DFT results

Task: estimate the transition-state theory on r2SCAN+rVV10 result for dicarbonyl(methylcyclopentadienyl)(nitrosyl)molybdenum adsorbed on a full inhibitor layer of aniline (bound by aniline → C6H6N* + ½ H2; 2.7 per nm²) on bare W(110) surface (1.48 nm² cell) (remark: not checked against measurements; with estimated vibrations).
Answer: activation energy for molecular desorption from the Arrhenius equation at 250 °C 0.78 eV, log₁₀ of the Arrhenius prefactor for desorption of the intact molecule, in s⁻¹, at 250 °C 17.9, log10(k_des/s⁻¹) for molecular desorption at 150 °C 8.6, log10(k_des/s⁻¹) for molecular desorption at 250 °C 10.4 and log10(k_des/s⁻¹) for molecular desorption at 350 °C 11.6

Q: What does transition-state theory on ωB97M-V//r2SCAN+rVV10 give for tetrakis(dimethylamido)hafnium adsorbed on a full inhibitor layer of butanethiol (bound by BuSH → C4H9S* + H*; 0.8 per nm²) on bare a-HfO2 (1.19 nm² cell) (remark: not checked against measurements; one patch of a glass that a learned potential made; with estimated vibrations)?
A: The activation energy for molecular desorption from the Arrhenius equation at 250 °C is 3.53 eV, the log10(k_des/s⁻¹) for molecular desorption at 150 °C is -19.5, the log10(k_des/s⁻¹) for molecular desorption at 250 °C is -11.4 and the log10(k_des/s⁻¹) for molecular desorption at 350 °C is -6.0.

Q: What does transition-state theory on optB88-vdW//r2SCAN+rVV10 give for MoCl5 adsorbed on a full inhibitor layer of 1-octanethiol (bound by OctSH → C8H17S* + ½ H2; 5.6 per nm²), less one molecule per cell, on bare TiN(100) surface (1.78 nm² cell) (remark: not checked against measurements; the adsorbed precursor is ionized, so this holds only at about one per cell; the reference layer relaxed to a lower form; with estimated vibrations)?
A: The activation energy for molecular desorption from the Arrhenius equation at 400 °C is 0.99 eV, the log10(k_des/s⁻¹) for molecular desorption at 250 °C is 7.2, the log10(k_des/s⁻¹) for molecular desorption at 400 °C is 9.4 and the log10(k_des/s⁻¹) for molecular desorption at 550 °C is 10.7.

Task: estimate the transition-state theory on r2SCAN+rVV10 result for MoCl5 adsorbed on a full inhibitor layer of (dimethylamino)trimethylsilane (bound by SiMe3(NMe2) → SiC5H14N* + ½ H2; 1.9 per nm²) on uncovered cubic TaN(100) in a distorted form (1.54 nm² cell) (remark: not checked against measurements; its electronic state is in doubt; the ideal slab's distortion is peculiar to this cell; with estimated vibrations).
Answer: activation energy for molecular desorption from the Arrhenius equation at 400 °C 6.52 eV, log₁₀ of the Arrhenius prefactor for desorption of the intact molecule, in s⁻¹, at 400 °C 19.6, log10(k_des/s⁻¹) for molecular desorption at 250 °C -43.2, log10(k_des/s⁻¹) for molecular desorption at 400 °C -29.2 and log10(k_des/s⁻¹) for molecular desorption at 550 °C -20.3